| Formula | Space group | Case | Method | Remark | Result |
|---|---|---|---|---|---|
| hydrogen interstitial defect in amorphous In-Ga-Zn oxide of metal composition In:Ga:Zn = 1:1:4 | - | charge +1, as a hydroxyl whose O is bonded to Zn at 2.16 Å, In at 2.20 Å, In at 2.26 Å, with the next O 2.07 Å from H | r²SCAN | a learned potential made the glass; this method's wavenumbers just missed their lab check | harmonic O-H stretching frequency 3512 cm⁻¹; O–H bond distance 0.977 angstrom; Bader charge of H 0.58 e |
| gas-phase dissociative electron attachment e⁻ + RuEt(CO) → Ru(CO)⁻ + C2H5 | - | - | CCSD(T)//ωB97X-D3(BJ) | not checked against measurements; spin-contaminated | reaction threshold energy from thermochemistry at 0 K 1.24 eV |
| gallium nitride (GaN) | - | substitutional Ba impurity at the Ga site, charge -1, no free-carrier scattering, 1e20 defects/cm³, averaged over directions | r²SCAN + T-matrix and Boltzmann transport | this method missed its lab check on dopants that give free carriers; the defect's scattering is probably a little low | phonon thermal conductivity at 300 K with defect-induced force-constant changes but no mass difference 94.1 W/mK |
| trilayer MoS2/MoS2/WS2 (AbA/CaC/AbA, bottom layer first) | - | sites lettered from the bottom, anions in capitals, strained to a common lattice | LDA | not checked against measurements; the LDA lacks long-range dispersion | binding energy per interface between layers 12.52 meV Å⁻² |
| ruthenium (Ru) | P63/mmc, no. 194 | Al_Ru at the (0001) I1 stacking fault | r²SCAN | not checked against measurements; the reference site may not be converged | E_seg at the site nearest the fault plane, negative for binding -0.253 eV |
| aqueous conversion of [In(S2O3)(H2O)5]⁺ (octahedral, singlet, ligand bound by 1 S) to [In(S2O3)(H2O)6]⁺ (pentagonal bipyramidal, singlet, ligand bound by 1 S) | - | balanced by liquid water; ligand, in any protonation state: thiosulfate | ωB97M-V/SMD//B3LYP-D4 with 12 explicit outer waters and a learned potential's vibrations | not checked against measurements; unsure by about 10 kJ/mol; a structure keeps a stray imaginary mode | standard Gibbs energy difference (products − reactants) at 25 °C 7.0 kJ mol⁻¹ |
| 1L-SnS (SnS-type) | - | at -2% strain along the armchair axis with the other axis held, relaxed from a polar start | r²SCAN+rVV10 | not checked against measurements | length of the armchair lattice vector 4.249 angstrom; length of the zigzag lattice vector 3.965 angstrom; geometric thickness (between the outermost planes of atomic centers) 3.00 angstrom; polar cation displacement along the armchair direction 0.377 angstrom; in-plane component of the 2D polarization 315 pC/m; metal-ion effective charge averaged over its polar off-centering 4.4 e |
| gas-phase dissociative electron attachment e⁻ + SnMe2(vinyl) → SnMe2⁻ + C2H3 | - | - | CCSD(T)//ωB97X-D3(BJ) | not checked against measurements | reaction threshold energy from thermochemistry at 0 K 1.25 eV |
| amorphous InGaZnO_x (In/Ga/Zn molar ratio 4/1/1) | - | In atom (bonded to 5 O and 1 H; to 5 O without the defect; 2.10 Å from the defect) at an O vacancy holding one H (charge +1; as H on metal; the missing O was bonded to 3 In and 1 Zn; nearest metals Zn at 1.9 Å, In at 2.1 Å, In at 2.2 Å, In at 2.4 Å and In at 3.6 Å) | r²SCAN | such values missed their lab check, which had only other elements; a learned potential made the glass | quadrupole coupling constant C_Q of ¹¹⁵In 214 MHz; asymmetry parameter η of the electric field gradient tensor 0.71 |
| InGaZnO4 quenched into the amorphous state at 3 K ps⁻¹ | - | O atom (bonded to 1 In, 2 Ga and 1 Zn; 2.82 Å from the defect) at an O vacancy (charge 0; the missing O was bonded to 1 In, 1 Ga and 1 Zn; nearest metals Ga at 1.5 Å, Zn at 1.8 Å, In at 1.8 Å, In at 3.4 Å and Zn at 3.4 Å) | HSE06 on r²SCAN geometries | such values missed their lab check; a learned potential made the glass | C_Q(¹⁷O) 2.63 MHz |
| non-crystalline HfO2 with 6.7 surface OH groups per square nanometer | - | reaction Ru(tmm)(CO)3 → Ru(tmm)(CO)2* + CO (Ru(tmm)(CO)3 = tricarbonyl(trimethylenemethane)ruthenium) at a full inhibitor layer of butanethiol (bound by BuSH + OH* → C4H9S* + H2O; 3.3 per nm²), 1.19 nm² cell | r²SCAN+rVV10 | not checked against measurements; a structure isn't fully relaxed; from a constrained structure, not a true saddle; one patch of a glass that a learned potential made | ETS − E(separated reactants) 3.13 eV; activation barrier from the adsorbed state 3.83 eV; increase in TS energy caused by the inhibitor, relative to the uninhibited surface, each at its best site 2.43 eV |
| intermediate of the gas-phase ligand exchange CoCp2 + AlH3 → CoHCp + AlH2Cp | - | doublet, with both the old and the new bonds | PW6B95-D3(BJ)//ωB97X-D3(BJ) | not checked against measurements | ΔH(298 K) relative to separated reactants -59.5 kJ mol⁻¹ |
| the reaction Mo(C6H6)* + O* → Mo(cyclo[CCHCHCHCHCH])* + OH* on Mo(110) | - | - | harmonic transition-state theory on optB88-vdW//rev-vdW-DF2 | the same calculation in rev-vdW-DF2 missed its lab check on barriers | base-10 logarithm of the per-site forward rate constant in s⁻¹ at 200 °C and unit coverages -3.0; base-10 logarithm of the per-site forward rate constant in s⁻¹ at 300 °C and unit coverages -0.3; base-10 logarithm of the per-site forward rate constant in s⁻¹ at 400 °C and unit coverages 1.7; log10 kb (s⁻¹ per site, unit coverages) at 300 °C 6.2 |
| Si-doped o-ZrO2 (Pca2₁) at 12.5% of the cation sites, with the dopants layered in successive adjacent cation planes perpendicular to a | - | stress-free, Zr28Si4O64 cell, single domain, axis 1 the long one and 3 along the polarization as counted from fluorite | PBEsol | not checked against measurements | d31 piezoelectric coefficient 1.6 pm/V; d32 piezoelectric coefficient -3.8 pm/V; d15 piezoelectric coefficient 0.0 pm/V; d24 piezoelectric coefficient 14.2 pm/V |
| surface reaction Ta(CH3C(CH2)CH3)Cl4(ads) → TaCl4(ads) + CH3C(CH2)CH3(ads) on Al-terminated Al3Ta(110) | - | - | r²SCAN+rVV10//rev-vdW-DF2 | this method puts whole depositions too far uphill; the program warned about an electronic state | ΔE of reaction with adsorbates at infinite separation -0.91 eV |
| (Ga, P) co-doped anatase TiO2 (1 Ga_Ti + 1 P_Ti in 8 f.u.) | - | lowest arrangement found, stress-free, space group P1, the ideal anatase cell's axes a ≤ b, single domain at 0 K and fixed strain | LDA | the same calculation in r2SCAN+rVV10 missed its lab check | smallest principal static dielectric constant εs,min 17.0; intermediate principal value of the static permittivity tensor 31.4; largest principal static dielectric constant 38.1 |